According to PW91, orthorhombic MgPb2Se2Te (No. 44) has a volume of 29.4 Å³/atom.
At the LDA level, trigonal Mo3SnS5Se3 (No. 156) (remark: doubtful: the gap is so narrow that the bands may be crossed or inverted) shows a calculated smallest direct gap of 0.468 eV.
At the r2SCAN level, a 2D slab of ZrPtS2Se2 (remark: doubtful) shows an ionization potential of 5.76 eV.
According to LDA, B2 CoTi (Pm-3m) has a magnetic moment of 0.00 μB/atom.
At the WC level, orthorhombic Zn3Pt3Si2 (No. 47) shows a density of states within about 0.2 eV of the Fermi level of 0.304 states/eV per atom.
At the PBE level, cristobalite-type BPO4 (I-4) shows a static dielectric constant of 4.9.
According to optB86b-vdW, rhombohedral ordered MgZr0.5Ti0.5S3 (No. 146) has a hole mass (harmonic mean over directions) of 0.625 m_e.
According to PBE, monoclinic ordered TiVW0.5Mo0.5 (No. 12) has a lowest optical phonon at the zone centre (negative if imaginary) of 136.0 cm⁻¹.
At the MACE-MPA-0 (machine-learned potential) level, cubic Mn3Ga (No. 221) shows a formation energy of -0.08 eV/atom.
At the SevenNet-l3i5 (machine-learned potential) level, hexagonal Ta4V2C3N3 (No. 189) shows a lowest optical phonon at the zone centre (negative if imaginary) of 118.0 cm⁻¹.
According to SevenNet-0 (machine-learned potential), cubic ordered Mg0.75Hg0.25Te (No. 215) (external pressure of 2 GPa) has a volume of 33.4 Å³/atom.
At the PET-OMat-S (machine-learned potential) level, trigonal In3PSb2 (No. 156) shows a formation energy of -0.11 eV/atom.